Simulation summary

According to rev-vdW-DF2//r2SCAN+rVV10, the reaction Ru(tmm)(CO)3 → Ru(tmm)(CO)2* + CO (Ru(tmm)(CO)3 = tricarbonyl(trimethylenemethane)ruthenium) at a full inhibitor layer of (dimethylamino)trimethylsilane (bound by SiMe3(NMe2) + H* → SiC3H9* + C2H7N; 2.5 per nm²) on α-cristobalite SiO2(101) with 4.9 Q³ silanols per nm² (1.63 nm² periodic slab model) (remark: not checked against measurements) has a TS energy relative to separated reactants of 2.35 eV, an activation energy Ea referenced to the adsorbed state of 2.75 eV, a shift of the transition-state energy by the inhibitor, inhibited less uninhibited surface, each at its best site of 1.15 eV, an adsorbed-product state energy with respect to the isolated reactants of 1.94 eV and a ΔE, separated reactants → separated products of 1.99 eV.
At the ωB97M-V//r2SCAN+rVV10 level, the reaction O-H* + MoCl5 → O-MoCl4* + HCl on GaN(0001) surface terminated by OH on three quarters of the top Ga and by H2O on the remaining quarter (1.05 nm² periodic slab model) (remark: r2SCAN+rVV10 missed its lab check on barriers; a higher saddle may lie on the way; other bonds change too; the polar slab has an unscreened field; the slab has a lower form) shows a TS energy relative to separated reactants of -0.66 eV.
At the r2SCAN+rVV10 level, the reaction [C4H9S]* + AlCl3 → Cl* + [C4H9S]AlCl2* at a full inhibitor layer of butanethiol (bound by BuSH → C4H9S* + ½ H2; 6.1 per nm²), less one molecule per cell, on clean (110) surface of tungsten (1.48 nm² periodic slab model) (remark: not checked against measurements; the reference layer relaxed to a lower form; the top may be a constrained point on the way into the layer) shows a TS energy relative to separated reactants of -0.04 eV.
According to optB88-vdW//r2SCAN+rVV10, the reaction MoCl5 → MoCl4* + Cl* at a full inhibitor layer of isopropanol (bound by iPrOH → C3H7O* + ½ H2; 5.0 per nm²) on clean TiN(100) surface (1.78 nm² periodic slab model) (remark: not checked against measurements; from a constrained structure, not a true saddle) has a TS energy relative to separated reactants of -1.52 eV and a shift of the transition-state energy by the inhibitor, inhibited less uninhibited surface, each at its best site of 3.54 eV.
At the ωB97M-V//r2SCAN+rVV10 level, the reaction O-H* + HfCpCl3 → O-HfCl3* + CpH (HfCpCl3 = trichloro(cyclopentadienyl)hafnium) at a full inhibitor layer of acetylacetone (enol) (bound by Hacac + OH* → C5H7O2* + H2O; 3.3 per nm²), less one molecule per cell, on a-HfO2 with a surface OH coverage of 6.7 per nm² (1.19 nm² periodic slab model) (remark: not checked against measurements; one patch of a glass that a learned potential made) shows a TS energy relative to separated reactants of 0.95 eV, an activation energy Ea referenced to the adsorbed state of 1.54 eV, a shift of the transition-state energy by the inhibitor, inhibited less uninhibited surface, each at its best site of 2.09 eV, an adsorbed-product state energy with respect to the isolated reactants of -0.02 eV and a ΔE, separated reactants → separated products of -1.60 eV.
At the rev-vdW-DF2//r2SCAN+rVV10 level, the reaction HfCp(NMe2)3 → C11H22HfN3* + H* (by C-H scission; HfCp(NMe2)3 = (cyclopentadienyl)tris(dimethylamido)hafnium) at a full inhibitor layer of butanoic acid (bound by nPrCOOH → C4H7O2* + ½ H2; 6.1 per nm²) on clean (111) surface of copper (1.48 nm² periodic slab model) (remark: not checked against measurements; a surface atom is drawn up, over an unknown barrier; from a constrained structure, not a true saddle; the inhibitors move aside, over an unknown barrier) shows a TS energy relative to separated reactants of 3.09 eV, an activation energy Ea referenced to the adsorbed state of 3.57 eV and a shift of the transition-state energy by the inhibitor, inhibited less uninhibited surface, each at its best site of 3.43 eV.
According to optB88-vdW//r2SCAN+rVV10, the reaction NiCp2 → C10H9Ni* + H* (by C-H scission; NiCp2 = bis(cyclopentadienyl)nickel) at a full inhibitor layer of (dimethylamino)trimethylsilane (bound by SiMe3(NMe2) → SiC5H14N* + ½ H2; 1.9 per nm²), less one molecule per cell, on clean (0001) surface of ruthenium (1.57 nm² periodic slab model) (remark: not checked against measurements; a higher saddle may lie on the way) has a TS energy relative to separated reactants of -2.18 eV, an activation energy Ea referenced to the adsorbed state of 1.09 eV and a shift of the transition-state energy by the inhibitor, inhibited less uninhibited surface, each at its best site of 1.05 eV.
According to r2SCAN+rVV10, the reaction [C4H9O3P]H* + HfCl4 → [C4H9O3P]HfCl3* + HCl at a full inhibitor layer of butylphosphonic acid (bound by BuPO3H2 → PC4H10O3* + ½ H2; 4.8 per nm²) on clean (111) surface of platinum (1.67 nm² periodic slab model) (remark: not checked against measurements; from a constrained structure, not a true saddle) has a TS energy relative to separated reactants of -0.22 eV and an activation energy Ea referenced to the adsorbed state of 0.75 eV.
At the ωB97M-V//r2SCAN+rVV10 level, the reaction GeCl4 → GeCl3* + Cl* (with one of the surface's OH pulled off it and onto the Ge, so that the unit has no bond to the surface) on a-Al2O3 with a surface OH coverage of 7.2 per nm² (1.11 nm² periodic slab model) (remark: r2SCAN+rVV10 missed its lab check on barriers; a lower path may exist; one patch of a glass that a learned potential made; the saddle may be that of another motion; the slab has a lower form) shows a TS energy relative to separated reactants of -0.02 eV.
At the HSE06-D3(BJ)//r2SCAN+rVV10 level, the reaction [C4H9S]* + MoCl5 → Cl* + [C4H9S]MoCl4 at a full inhibitor layer of butanethiol (bound by BuSH + NH2* → C4H9S* + NH3; 3.4 per nm²), less one molecule per cell, on Si(100)-(2×1), with one NH2 and one H on each dimer, and every NH2 on the same side of the row (1.18 nm² cell) (remark: not checked against measurements; an unconfirmed saddle) shows a TS energy relative to separated reactants of -0.24 eV and an activation energy Ea referenced to the adsorbed state of 1.02 eV.
According to rev-vdW-DF2//r2SCAN+rVV10, the reaction N-H* + Mn(EtCp)2 → N-Mn(EtCp)* + EtCpH (Mn(EtCp)2 = bis(ethylcyclopentadienyl)manganese) on amorphous Si3N4 with 4.3 NH2 and 4.3 NH per nm² (1.16 nm² cell) (remark: r2SCAN+rVV10 missed its lab check on barriers; its edge-sharing tetrahedra may be unusually reactive; one patch of a glass that a learned potential made; the gas's spin state is unsure; the slab has a lower form) has a TS energy relative to separated reactants of -0.36 eV.
At the HSE06-D3(BJ)//r2SCAN+rVV10 level, the reaction Ru(tmm)(CO)3 → C7H5O3Ru* + H* (by C-H scission, and then H2O leaves to the gas; Ru(tmm)(CO)3 = tricarbonyl(trimethylenemethane)ruthenium) at a full inhibitor layer of (dimethylamino)trimethylsilane (bound by SiMe3(NMe2) + H* → SiC3H9* + C2H7N; 2.8 per nm²), less one molecule per cell, on wurtzite-structure (B4) CoO(0001) with 5.7 bridging OH per nm², standing in for the native oxide of cobalt (1.40 nm² periodic slab model) (remark: not checked against measurements) shows a TS energy relative to separated reactants of 0.49 eV, an activation energy Ea referenced to the adsorbed state of 1.35 eV, a shift of the transition-state energy by the inhibitor, inhibited less uninhibited surface, each at its best site of 0.23 eV, an adsorbed-product state energy with respect to the isolated reactants of 0.06 eV and a ΔE, separated reactants → separated products of 0.94 eV.
According to HSE06-D3(BJ)//r2SCAN+rVV10, the reaction Ru(cymene)* + H2 → RuH(cymene)* + H* (with that H on an atom that held the fragment) on amorphous MoO3 with 4.1 OH per nm² (a model of molybdenum's native oxide), carrying the product of Ru(cymene)(chd) → Ru(cymene)* + chd (1.46 nm² periodic slab model) (remark: not checked against measurements; a lower path may exist; from a constrained structure, not a true saddle; one patch of a glass that a learned potential made; the precursor's own reaction is doubtful) has a TS energy relative to separated reactants of -0.46 eV.
At the r2SCAN+rVV10 level, the reaction C6H6N* + H2O → aniline + OH* at a full inhibitor layer of aniline (bound by aniline + OH* → C6H6N* + H2O; 3.8 per nm²) on amorphous RuO2 film on Ru(0001) bearing 3.8 OH/nm² (model of the native oxide on Ru) (1.57 nm² periodic slab model) (remark: this method missed its lab check on layers' densities and losses; a higher saddle may lie on the way; one patch of a glass that a learned potential made) shows a TS energy relative to separated reactants of -0.11 eV.
According to optB88-vdW//r2SCAN+rVV10, the reaction [O]* + Mo(CO)6 → [O]Mo(CO)5* + CO at a full inhibitor layer of acetic acid (bound by AcOH → C2H3O* + O* + ½ H2; 3.9 per nm²) on bare Mo(110) (1.54 nm² cell) (remark: not checked against measurements; the top may be a constrained point on the way into the layer) has a TS energy relative to separated reactants of 0.50 eV.
According to r2SCAN+rVV10, the reaction MoO2Cl2 → MoO2Cl* + Cl* at a full inhibitor layer of aniline (bound by aniline + OH* → C6H6N* + H2O; 3.3 per nm²), less one molecule per cell, on La2O3(0001) (hexagonal, hydroxylated, 10.0 OH/nm²) (1.20 nm² periodic slab model) (remark: not checked against measurements; from a constrained structure, not a true saddle; the slab has a lower form; the surface has many forms, and lower ones may exist) has a TS energy relative to separated reactants of -1.34 eV, an activation energy Ea referenced to the adsorbed state of 0.31 eV and a shift of the transition-state energy by the inhibitor, inhibited less uninhibited surface, each at its best site of 1.71 eV.